{"compound": "amorphous SiO2 with 4.1 OH per nm²", "system": "reaction O-[C6H15Si]* + MoO2Cl2 → O-MoOCl2(O[C6H15Si])* at a full inhibitor layer of butyl(dimethylamino)dimethylsilane (bound by SiMe2(nBu)(NMe2) + H* → SiC6H15* + C2H7N; 2.1 per nm²), less one molecule per cell,, 1.45 nm² cell", "method": "r2SCAN+rVV10", "remark": "an unconfirmed saddle; one patch of a glass that a learned potential made; the slab has a lower form", "Bader partial charge on the reacting Si atom in the transition-state structure [e]": 2.99, "Bader partial charge on the reacting Mo atom in the transition-state structure [e]": 2.56}